Simulation summary

| formula | space group | method | remark | enthalpy of formation [eV atom⁻¹] | observed |
|---|---|---|---|---|---|
| AsGaIn₂P₂ | #8 | r2SCAN+D3(BJ) | doubtful: it includes the strain energy of another functional's geometry | -0.38 | - |
| NiPtTe4 | C2/m | PBE+D3(BJ) | - | -0.32 | - |
| CdNiPt₂ | #12 | DFT-PBE | - | -0.08 | - |
| Al₂AsIn₂PSb₂ | #6 | PBEsol+D3(BJ) | doubtful: it includes the strain energy of another functional's geometry | -0.06 | - |
| MnP-type palladium monosilicide | #62 | DFT-PBEsol | - | -0.61 | formation enthalpy -57.8 kJ/mol |
| MoS₅SeW₂ | #8 | DFT-PBE | doubtful: it includes the strain energy of another functional's geometry | -0.82 | - |
| Cd₂Se₃TeZn₂ | #160 | DFT (LDA) | - | -0.45 | - |
| CoNiCdGe | P4mm | DFT (LDA) | doubtful: it includes the strain energy of another functional's geometry | -0.05 | - |